1. C40 CrSi2 (space group P6222), Ru substituting for Si, 1 in 18: r2SCAN substitution energy 2.22 eV
2. HfInNTi (space group P$\bar{3}$m1), $\mathrm{Nb_{Ti}}$ defect, sublattice concentration 1/8: r2SCAN substitution energy 0.92 eV
3. Ba$_2$IrO$_6$Zn (space group Fm$\bar{3}$m), $\mathrm{Cl_{O}}$ defect, sublattice concentration 1/18: HSE06 (remark: not the ground state; doubtful: it includes the strain energy of another functional's geometry) substitution energy 1.88 eV
4. GaHRbSb (space group P3m1), $\mathrm{Si_{Sb}}$ defect, sublattice concentration 1/9: PBEsol (remark: doubtful) substitution energy 1.58 eV
5. MoO$_{12}$W$_4$ (space group I4/mmm), substitutional vanadium on the W site, sublattice concentration 1/8: r2SCAN (remark: doubtful) substitution energy -1.75 eV
6. LaRuSi$_2$ (space group P2$_1$/m), $\mathrm{Au_{Ru}}$ defect, sublattice concentration 1/8: MS0 (remark: doubtful: it includes the strain energy of another functional's geometry) substitution energy 0.58 eV
7. As$_2$BiSr$_5$ (space group Fmmm), $\mathrm{Ni_{As}}$ defect, sublattice concentration 1/8: PBEsol substitution energy 3.38 eV
8. BCLi (space group P6$_3$/mmc), $\mathrm{Cd_{B}}$ defect, sublattice concentration 1/18: r2SCAN substitution energy 8.68 eV